DFT-r2SCAN gives Sc2Ni3Si2 (scandium nickel silicide) (Pbam) a permittivity at 633 nm (ε1) of 0.72 and a permittivity at 633 nm (ε2) of 24.
DFT-HSE06 predicts that PdSb2O6 (P-31m) has a calculated least direct gap of 3.18 eV.
DFT-r2SCAN predicts that intermetallic YSc3Au4 (R-3m) has a plasma frequency of 4.12 eV, a rms Fermi velocity of 4.88 ×10⁵ m/s, a resistivity times mean free path of 15.0 ×10⁻¹⁶ Ω m², a lowest plasma frequency of 4.05 eV, a highest plasma frequency of 4.15 eV and a resistivity times mean free path along best axis of 14.9 ×10⁻¹⁶ Ω m².
DFT-r2SCAN gives intermetallic Y2Co3Ni (R-3m) an elastic constant (C11) of 200 GPa, an elastic constant (C12) of 106 GPa, an elastic constant (C13) of 64.0 GPa, an elastic constant (C33) of 159 GPa, an elastic constant (C44) of 40.5 GPa and an elastic constant (C14) of 9.5 GPa.
DFT-r2SCAN gives NdPtIn (P-62m) a permittivity at 633 nm (ε1) of 3.4 and a permittivity at 633 nm (ε2) of 20.
DFT-HSE06 predicts that Ba6IrS2Br3 (C2/m) has a sizes of the largest moments within atomic spheres (Ir) of 0.13 μB.
DFT-r2SCAN gives intermetallic MnPd4In3 (P4/mmm) a net magnetic moment of 0.55 μB/atom.
DFT-r2SCAN predicts that Cs2NaVH6 (cesium sodium vanadium hydride) (P-3m1) has a mean Bader charge (Cs) of 0.81 e, a mean Bader charge (Na) of 0.82 e, a mean Bader charge (V) of 1.44 e and a mean Bader charge (H) of -0.65 e.
r²SCAN+SOC gives Na2Li6PtO6 (R-3) a valence spin splitting of 0.00 meV, a valence spin splitting coefficient α of 0.00 eV Å, a conduction spin splitting of 0.00 meV and a conduction spin splitting coefficient α of 0.00 eV Å.
r²SCAN+rVV10 gives sulphur (P3221) a hole mass (in the ab plane) of 3.2 m_e and a hole mass (along c) of 0.86 m_e.
DFT-r2SCAN gives PbCuScS3 (lead copper scandium sulfide) (Cmcm) a field gradient Vzz (Pb) of 7.72 ×10²¹ V/m², a field gradient's asymmetry (Pb) of 0.73, a field gradient Vzz (Cu) of 1.14 ×10²¹ V/m², a field gradient's asymmetry (Cu) of 0.88, a quadrupole coupling size (Cu) of 6.06 MHz and a highest NQR line (Cu) of 3.40 MHz.
DFT-r2SCAN predicts that SrAuGe (P-6m2) has an electrons per atom (filled shells, Au 5d) of 9.7, a band centre from the Fermi level (filled shells, Au 5d) of -4.85 eV, an electrons per atom (filled shells, Ge 4s) of 1.7, a band centre from the Fermi level (filled shells, Ge 4s) of -8.28 eV, an electrons per atom (filled shells, Ge 4p) of 3.6 and a band centre from the Fermi level (filled shells, Ge 4p) of -2.19 eV.
DFT-r2SCAN gives Ba8Au5Ge (barium gold germanide) (I-4) a field gradient Vzz (Ge) of 2.95 ×10²¹ V/m², a field gradient's asymmetry (Ge) of 0.00, a quadrupole coupling size (Ge) of 14.0 MHz and a highest NQR line (Ge) of 2.33 MHz.
r²SCAN+rVV10 gives KGdMgTe3 (Cmcm) a distance to the next valence band of its spin of 0.00 eV.
DFT-r2SCAN predicts that RaHfSi3O9 (P-6c2) has a nearest neighbours (Si–O) of 1.61 Å, a nearest neighbours (Hf–O) of 2.07 Å and a nearest neighbours (Ra–O) of 2.85 Å.
DFT-r2SCAN gives Ti2Ta4Ga3C3 (titanium tantalum gallium carbide) (C2/c) a states at the Fermi level per eV per atom of its element (Ti 3d) of 0.53, a states at the Fermi level per eV per atom of its element (Ta 5d) of 0.43, a states at the Fermi level per eV per atom of its element (Ga 4s) of 0.006, a states at the Fermi level per eV per atom of its element (Ga 4p) of 0.14 and a states at the Fermi level per eV per atom of its element (C 2p) of 0.052.